Calculations on Ra4SbBr4 in C2/m with r2SCAN+rVV10 yield a permittivity at 633 nm (ε1) of 3.8 and a permittivity at 633 nm (ε2) of 0.99.

Calculations on Y5In2Ge2 in Cmce, #64 with r²SCAN yield an absorption of a small sphere in water (400 to 700 nm) of 19 μm²/μm³ and an absorption of a small sphere in water (700 to 1350 nm) of 6.7 μm²/μm³.

Calculations on AuPSe4 in P-1, #2 with r2SCAN+rVV10 yield a bulk over shear modulus of 1.91, a longitudinal sound speed of 2.24 km/s, a transverse sound speed of 1.25 km/s, a mean sound speed of 1.39 km/s, a Debye temperature of 135 K and a minimum lattice thermal conductivity of 0.28 W/(m K).

With r²SCAN, we obtain for Rh4CuAl5 in P4/mmm a mean interband ε2 from 800 to 2500 nm of 31.

Calculations on Nb2Ir2InSb in I-42d, #122 with r²SCAN yield a quadrupole coupling size (In) of 12.5 MHz, a highest NQR line (In) of 2.08 MHz, a field gradient Vzz (Sb) of 0.96 ×10²¹ V/m², a field gradient's asymmetry (Sb) of 0.00, a quadrupole coupling size (Sb) of 12.6 MHz and a highest NQR line (Sb) of 3.79 MHz.

Calculations on parkerite-type Ni3Bi2Se2 with r²SCAN yield an elastic constant (C44) of 8.3 GPa, an elastic constant (C55) of 24.7 GPa, an elastic constant (C66) of 19.6 GPa, an elastic constant (C15) of -2.3 GPa, an elastic constant (C25) of 1.6 GPa and an elastic constant (C35) of -1.4 GPa.

With r²SCAN, we obtain for LaCe2GeN5 in I4/mcm an electron density of states mass of 10 m_e, an effective density of conduction states at 300 K of 8.2e+20 per cm³, a distance to the next conduction band of 0.02 eV, a hole mass of 0.65 m_e, a hole density of states mass of 0.63 m_e and an effective density of valence states at 300 K of 1.3e+19 per cm³.

Calculations on Er5Ga3 in P63/mcm with r²SCAN yield a resistivity times mean free path along worst axis of 42.4 ×10⁻¹⁶ Ω m² and a spin polarisation of current of -5 %.

With r²SCAN, we obtain for Tb3Ag3Ga8 in Immm a states at the Fermi level per eV per atom of its element (Tb 5d) of 0.41, a states at the Fermi level per eV per atom of its element (Ag 4d) of 0.049, a states at the Fermi level per eV per atom of its element (Ga 4s) of 0.029 and a states at the Fermi level per eV per atom of its element (Ga 4p) of 0.12.

Calculations on CaUPd6 in P4/mmm with r²SCAN yield a resistivity times mean free path along worst axis of 39.0 ×10⁻¹⁶ Ω m².

Calculations on the 121Sb Mössbauer resonance in La4Sb2Te in I-42d, #122 with r2SCAN+rVV10 yield an isomer shift against InSb (Sb) of 1.36 mm/s, a quadrupole coupling (Sb) of -2.43 mm/s, a field gradient Vzz (Sb) of 5.54 ×10²¹ V/m² and a field gradient's asymmetry (Sb) of 0.33.

With r²SCAN, we obtain for Hf4Ni3P8 in P-4m2, #115 a mean Bader charge (Hf) of 1.82 e, a mean Bader charge (Ni) of -0.06 e and a mean Bader charge (P) of -0.89 e.

With r²SCAN, we obtain for Zr3Zn4In2 in C2/m, #12 a bulk modulus of 108 GPa.

Calculations on Sr2CuTiSe5 in Cmc2_1, #36 with r²SCAN yield a formation energy of -1.46 eV per atom.

Calculations on ZrNiBC in P4/nmm with r²SCAN yield a states at the Fermi level per eV per atom of its element (Zr 4d) of 0.56, a states at the Fermi level per eV per atom of its element (Ni 3d) of 0.77, a states at the Fermi level per eV per atom of its element (B 2p) of 0.22 and a states at the Fermi level per eV per atom of its element (C 2p) of 0.14.

With r²SCAN, we obtain for CaYZn2Al2 in P-3m1, #164 a mean Bader basin volume (Ca) of 15.2 Å³, a mean Bader basin volume (Y) of 16.2 Å³, a mean Bader basin volume (Zn) of 26.6 Å³ and a mean Bader basin volume (Al) of 22.2 Å³.